| formula | symmetry | case | method | remark | top zone-centre optical mode [cm⁻¹] |
|---|---|---|---|---|---|
| TaCu | R-3m | - | EAM (force field) | without LO-TO splitting | 237 |
| Cr4CN3 | Cmmm | - | SevenNet-0 (machine-learned potential) | doubtful: it relaxed to a cell whose proportions differ from the given one's by over 8%; without LO-TO splitting | 604 |
| LaAg2 | P6/mmm | - | r²SCAN | without LO-TO splitting | 153 |
| Mg2CdCu3O6 | P3m1 | - | PET-OMat-S (machine-learned potential) | without LO-TO splitting | 497 |
| Cd3P2 | P-3m1 | - | PET-MAD-S 1.6 (machine-learned potential) | without LO-TO splitting | 247 |
| Li2Au | I4/mcm | - | DFT-LDA | without LO-TO splitting | 379 |
| Li2SrTa2Se7 | I4/mmm | - | MACE-MPA-0 (machine-learned potential) | without LO-TO splitting | 319 |
| NiAs-type MgTe | - | biaxial ε_∥ = +2%, (10-10) plane | GGA-PBEsol | without LO-TO splitting | 296 |
| CsPbBr2I | P4/mmm | biaxial ε_∥ = +0.8%, (100) plane | PBE+D3 | without LO-TO splitting | 82 |
| ordered InSb0.5P0.5 | P-4m2 | - | GGA-PBE | without LO-TO splitting | 260 |
| anti-CdCl2-type Cs2O | R-3m | - | r²SCAN | without LO-TO splitting | 282 |
| MoTe2 | - | nanosheet, +0.5% equibiaxial in-plane strain | r²SCAN | without LO-TO splitting | 292 |
| ordered Hf0.125Ti0.875N | P2/m | - | PET-OMAD-S (machine-learned potential) | without LO-TO splitting | 631 |
| TaWMoN3 | Amm2 | - | PET-MAD-S 1.6 (machine-learned potential) | without LO-TO splitting | 542 |
| InGaSSe | P-6m2 | uniaxial [0001] strain of -2% | PBE+D3(BJ) | without LO-TO splitting | 317 |
| Ba2PbSnO6 | P4/mmm | - | MACE-MPA-0 (machine-learned potential) | without LO-TO splitting | 608 |
| Li2BiAsCl12 | P-1 | - | GGA-PBE | without LO-TO splitting | 307 |
| ordered Cd0.5Hg0.5Se | P3m1 | uniaxial [1-100] strain of -1.5% | GGA-PBE | without LO-TO splitting | 169 |
| WN2 | P-6m2 | -1% uniaxial strain along [1-100] | GGA-PBEsol | without LO-TO splitting | 1097 |
| SnI2 | - | nanosheet | rSCAN | without LO-TO splitting | 132 |
| ordered Mg0.5Cd0.5 | Pm-3m | - | PBEsol+U | without LO-TO splitting | 185 |
| ordered CsI0.5Br0.5 | Fm-3m | biaxial ε_∥ = +1.6%, (001) plane | LAK | without LO-TO splitting | 73 |
| Cs2PbSnI6 | P4/mmm | - | PET-MAD-S 1.6 (machine-learned potential) | without LO-TO splitting | 120 |
| Mg2ZrSiO6 | R3 | - | GGA-PBE | without LO-TO splitting | 691 |
| AuSbO2 | R-3m | - | PET-OMat-S (machine-learned potential) | without LO-TO splitting | 557 |
| Rb4HCl3 | P4/mmm | -1% biaxial strain in the (100) plane | GGA-PBEsol | without LO-TO splitting | 558 |
| ordered Mg0.5Zn0.5Te | P-4m2 | - | DFT-LDA | without LO-TO splitting | 281 |
| Ga2AlAs2Sb | I-4m2 | biaxial ε_∥ = +0.5%, (001) plane | GGA-PBE | without LO-TO splitting | 342 |
| NaInO2 | R-3m | on the lattice of AgInO2 | GGA-PBEsol | without LO-TO splitting | 577 |
| ZrTi3Si2Ge2 | Pm | - | PET-OMat-S (machine-learned potential) | without LO-TO splitting | 380 |
| antiperovskite Ca3NBi | Pm-3m | - | PET-OMat-S (machine-learned potential) | without LO-TO splitting | 286 |
| HfSiC2 | P63mc | - | SevenNet-0 (machine-learned potential) | without LO-TO splitting | 794 |